Simulation summary

* MgZnO2 (P3m1), P3m1 order with 17% unlike pairs: MACE-MPA-0 (machine-learned potential) energy difference ΔE with respect to the P3m1 arrangement having 33% dissimilar-atom pairs 1.648 meV atom⁻¹